We ran LAK on r2SCAN geometries on an O atom (bonded to 2 Ga and 1 Zn at 1.84 to 2.08 Å) in amorphous InGaZnO₄ generated with a cooling rate of 270 K/ps (defect-free quenched configuration #6) (remark: such values missed their lab check; a learned potential made the glass; the sign means little, as η is near 1) and found that its ¹⁷O NMR quadrupolar coupling parameter C_Q is -3.72 MHz.
We ran HSE06-D3(BJ)//r2SCAN+rVV10 on the etch step (*N)Si(OH)3 + H2O(g) → *NH + Si(OH)4(g) (H2O breaking the last Si-N back bond; once the site has reacted with 2 H2O) on β-Si₃N₄(0001) passivated by 6.0 NH₂ and 6.0 NH per nm² (simulation cell with a 1.50 nm² cross-section parallel to the surface) (remark: r2SCAN+rVV10 missed its lab check on barriers) and found that its activation energy from the adsorbed state is 1.82 eV, its apparent activation barrier relative to the separated reactants is 1.29 eV and its ETS − E_products(ads) is 2.52 eV.
We ran ωB97M-V/SMD//B3LYP-D4 with no outer waters on the aqueous conversion of [MoO2(C2H2O4)(C2O4)(OH)]⁻ (distorted octahedral, singlet, ligand bound by 3 carboxyl O, protonated at carboxyl O ×2) to [MoO2(C2HO4)(C2O4)]⁻ (octahedral, singlet, ligand bound by 4 carboxyl O, protonated at carboxyl O) (balanced by liquid water; ligand, in any protonation state: oxalate) (remark: not checked against measurements) and found that its standard free energy change ΔG° at 25 °C is -18.4 kJ/mol.
When an O vacancy near the interface of amorphous Al2O3 on β-Ga2O3(-201) (6.0 Å into the β-Ga2O3 from interface 2, at a site bonded to 4 Ga) is calculated with DFT-r2SCAN (remark: one site in one model; shallow levels aren't counted), the stable charge with the Fermi level at the VBM of β-Ga2O3 is 2 e and the stable charge with the Fermi level at the CBM of β-Ga2O3 is 0.00 e.
When one HF molecule in amorphous SiO2 with one OH group to six Si (modelled as Si36O75H6) (at one cell's lowest site, centred 2.38 Å from the nearest atom of the undisturbed glass, closest contact H to O 1.56 Å) is calculated with r2SCAN on r2SCAN+rVV10 geometries (remark: not checked against measurements; the glass is a bond-switching model), the dissolution energy (referenced to the free gas, negative if favorable) is -0.64 eV.
When gaseous Ti(NH2)3(NMe2) (name: triamido(dimethylamido)titanium) is calculated with ωB97X-D3(BJ), the shortest Ti–N bond length (central atom to ligand) is 1.868 Å, the longest Ti–N distance from the central atom to a ligand is 1.907 Å, the min ∠N-Ti-N is 108 ° and the max. bond angle N-Ti-N is 115 °.
We ran DFT-r2SCAN on a free-standing 0.78 nm thick (111) film of RuAl (space group Pm-3m) (9 atomic layers, both faces Al-terminated, with 6.5 N atoms/nm² adsorbed in an ordered layer on the top face) (remark: the adsorbed layer is unstable against desorbing as molecules) and found that its N(EF) per atom of the conductor is 0.429 states/(eV atom).
When a gallium self-interstitial in zinc blende GaP (charge +2, spin 1/2, about Td symmetry, nucleus: P with 4 Ga at 2.35 to 2.36 Å, 9.74 Å from the atom with the most spin, mean of 12 alike) is calculated with DD-PBE0 on HSE06 geometries (remark: the isotropic part lacks core polarization), the ³¹P Fermi contact hyperfine constant is 5.51 MHz and the b(³¹P) (A∥ = a + 2b) is 0.90 MHz.
When the reaction CH2C* → CH2* + C* on Al-terminated γ-TiAl(110) is calculated with optB88-vdW//rev-vdW-DF2 (remark: the same calculation in rev-vdW-DF2 missed its lab check), the forward barrier Ea,fwd, referenced to the adsorbed reactant is 1.32 eV.
We ran r2SCAN-D4//ωB97X-D3(BJ) on the gas-phase dissociative ionization e⁻ + InF3(NHMe2) → InF3 + HNMe2⁺ + 2 e⁻ (remark: not checked against measurements) and found that its thermochemical threshold Eth(0 K) is 9.61 eV.
When a magnesium-for-hafnium substitution neighboring an oxygen-site vacancy in monoclinic HfO₂ (charge -1, spin 1/2, on the O site with 3 Hf at a mean 2.08 Å, about C1 symmetry, nucleus: Hf with 6 O at 2.03 to 2.23 Å, with the most spin) is calculated with r2SCAN on HSE06 geometries, the atomic spin population (Voronoi partitioning) is 0.340 electrons.
When a Ga atom (bonded to 4 O; 3.32 Å from the defect) at an O vacancy (charge 0; the missing O was bonded to 1 In and 2 Ga; nearest metals Ga at 1.6 Å, Ga at 1.7 Å, In at 2.0 Å, Ga at 3.0 Å and Ga at 3.3 Å) in amorphous indium gallium zinc oxide with an atomic ratio of In:Ga:Zn = 1:4:1 is calculated with DFT-r2SCAN (remark: such values missed their lab check; a learned potential made the glass), the ⁷¹Ga QCC (C_Q) is -17.3 MHz and the EFG asymmetry parameter η is 0.41.
We ran transition-state theory on optB88-vdW//r2SCAN+rVV10 on the reaction [C5H7O2]* + MoO2Cl2 → Cl* + [C5H7O2]MoO2Cl* at a full inhibitor layer of acetylacetone (enol) (bound by Hacac + OH* → C5H7O2* + H2O; 0.7 per nm²) on methylated amorphous SiO₂ with 2.8 × 10¹⁴ Si-CH₃/cm² and 1.4 × 10¹⁴ OH/cm² (SiOCH model) (A = 1.45 nm², P = 10 Pa) (remark: not checked against measurements; from a constrained structure, not a true saddle; one patch of a glass that a learned potential made; the slab may have a lower form; with estimated vibrations) and found that its log k (base 10, k in s⁻¹) for the surface reaction from the adsorbed state at 400 °C is -3.9.
When the thermal ALD process for Mo₃Si with MoCl₄ as the first precursor and Si₂H₆ as the second reactant on Si-terminated Mo₃Si(110) (doses: 10 Pa for 2 s then 100 Pa for 10 s, with 5 s purges) is calculated with a mean-field microkinetic model on r2SCAN+rVV10//rev-vdW-DF2 (worse than guessing on published processes) (remark: this model missed its lab check; some by-products' volatility is assumed; self-limited growth, off the film's composition; the amount may depend on the film's assumed reach), the net Mo deposition per ALD cycle at 300 °C is 26 atoms/nm², the net Si deposition per ALD cycle at 300 °C is 51 atoms/nm², the net Mo deposition per ALD cycle at 400 °C is 26 atoms/nm² and the net Si deposition per ALD cycle at 400 °C is 52 atoms/nm².
When the gas-phase dissociative electron attachment e⁻ + Nb(NtBu)(OH)3 → Nb(NtBu)(OH)2⁻ + OH is calculated with ωB97M-V//ωB97X-D3(BJ) (remark: not checked against measurements), the thermochemical threshold Eth(0 K) is 4.23 eV.
We ran LC-ωPBE-D3(BJ)/SMD//B3LYP-D4 on the aqueous cleavage of the Si-Br bond of Si(SiH3)3-Br (a cluster model of silicon after a halogen's etch) by HO2⁻ (keeping its O-O bond) (3 further explicit waters, etchant at 1 mol/L, associative path) (remark: this method missed its lab check; the change with temperature is unreliable; rough, as its top isn't a saddle) and found that its log10 of the per-bond transition state theory rate in s⁻¹ at 80 °C in 1 M etchant is 6.3.